Computed values

Task: estimate the DFT-r2SCAN result for hexagonal Cr2Ru2C (P6_3/mmc, #194).
Answer: largest local moment 1.00 Bohr magnetons, J_s 0.00 T, absolute value of the spin polarization at E_F 0.0 % and energy change from FM to the most stable non-FM ordering -11 meV per magnetic atom

Task: estimate the DFT-r2SCAN result for K2Co3Se4 (Ibam).
Answer: largest local moment 2.23 Bohr magnetons, J_s 0.00 T and energy change from FM to the most stable non-FM ordering -147.4 meV per magnetic atom

Q: What does DFT-r2SCAN give for monoclinic Na2AgFeF6 (P2_1/c, #14)?
A: The largest local moment is 4.01 Bohr magnetons, the J_s is 0.00 T and the energy change from FM to the most stable non-FM ordering is -3 meV per magnetic atom.

Task: estimate the r²SCAN+U result for trigonal Mn2F3 (P-31m, #162).
Answer: largest local moment 4.26 Bohr magnetons, J_s 0.00 T and energy change from FM to the most stable non-FM ordering -81 meV per magnetic atom